| formula | symmetry | system | method | remark | avg. 1NN radial relaxation around the defect (+ outward, − inward) [angstrom] | maximum change in position of a host atom [angstrom] |
|---|---|---|---|---|---|---|
| La₃LuO₉Y₂ | P3m1, no. 156 | neutral O vacancy (V_O) (next to 4 La), supercell of 45 atoms | DFT (r2SCAN) | - | 0.033 | 0.134 |
| CdZn7S7Se | Pm | neutral S vacancy (site 7 of 7), 32-atom cell | hybrid DFT (HSE06) | - | -0.146 | 0.737 |
| Cd₆MgSe₈Zn | I4̄m2, no. 119 | neutral Cd vacancy (V_Cd), supercell of 32 atoms | DFT (r2SCAN) | - | -0.101 | 0.175 |
| CdPb₃SSe₃ | P1, no. 1 | neutral Se antisite on the S site (Se_S), supercell of 32 atoms | DFT (r2SCAN) | - | 0.060 | 0.086 |
| Se₄TaW | P6̄m2, no. 187 | neutral Ta vacancy (V_Ta), supercell of 24 atoms | r2SCAN+rVV10 | - | 0.029 | 0.102 |
| Sb₄Se₇Sn | P2₁/m, no. 11 | neutral Se vacancy (V_Se) (site 7 of 7), supercell of 48 atoms | r2SCAN+rVV10 | - | -0.198 | 0.820 |
| Fe6IrGa | R-3m | neutral Fe-on-Ga antisite, 32-atom cell | DFT (r2SCAN) | - | -0.044 | 0.046 |
| C₇Nb₃Ta₂Ti₂ | Cm, no. 8 | neutral C vacancy (V_C) (site 3 of 7), supercell of 42 atoms | DFT (r2SCAN) | - | 0.108 | 0.135 |
| Pt3PdTe8 | C2/m | neutral Pd-on-Te antisite (site 3 of 3), 36-atom cell | DFT (r2SCAN) | doubtful: the cell, or its vacuum, may be too small for this result | -0.090 | 0.634 |
| Ge₂Si | Cm, no. 8 | neutral Ge vacancy (V_Ge) (site 4 of 8), supercell of 72 atoms | DFT (r2SCAN) | - | -0.329 | 0.384 |
| Ti3Pd4 | R-3 | neutral Pd vacancy (14-fold site), 28-atom cell | DFT (r2SCAN) | - | -0.114 | 1.185 |
| As₃Sc₈SiTe₄ | R3̄m, no. 166 | neutral Si antisite on the Te site (Si_Te) (site 2 of 2), supercell of 32 atoms | DFT (r2SCAN) | - | -0.213 | 0.237 |
| BaAg2SiSe2Te2 | C2 | neutral Si-on-Te antisite, 32-atom cell | DFT (r2SCAN) | - | -0.356 | 1.156 |
| Al6P2AsSb3 | P3m1 | neutral Al vacancy (next to 3 P and 1 Sb), 48-atom cell | DFT (PBEsol) | doubtful | -0.324 | 1.277 |
| Ag₇Al₅Y | C2, no. 5 | neutral Ag vacancy (V_Ag) (next to 5 Ag, 5 Al and 2 Y), supercell of 26 atoms | DFT (r2SCAN) | - | -0.045 | 0.136 |
| AsPd₁₄Zn | Amm2, no. 38 | neutral Pd vacancy (V_Pd) (site 5 of 7), supercell of 32 atoms | DFT (r2SCAN) | - | -0.046 | 0.212 |